First-principles data

intermetallic MgTiAu$_{2}$ (P6$_{3}$/mmc, no. 194) by r2SCAN+SOC → DOS within ~0.2 eV of E$_{F}$ 0.544 states/eV per atom
intermetallic Ta$_{6}$NiPt$_{3}$ (Amm2, no. 38), +1.5% biaxial strain in the (100) plane by optB86b-vdW → mean atomic volume 16.8 Å^3/atom
intermetallic NbVW (I4mm, no. 107) by SCAN+rVV10 → DOS within ~0.2 eV of E$_{F}$ 1.013 states/eV per atom, mean Fermi speed 4.466 10⁵ m/s
ScAs3Se6 (R3m) by rVV10 → min. optical phonon freq. at Γ (imag. as negative) 10.99 cm-1